MgSc₅O₈ (R-3m); DFT (r2SCAN); bulk modulus B_0: 167 GPa
Be₃TeSe₂ (Cc); r2SCAN+rVV10; shear modulus of elasticity: 51 GPa; Young's modulus (Y): 125 GPa
MgGa2GeN4 (I-42m); hybrid DFT (HSE06); computed energy gap: 3.45 eV
BeZnP4 (P41); r2SCANh (remark: without LO-TO splitting); highest phonon wavenumber at q = 0 (without LO–TO splitting): 594 cm-1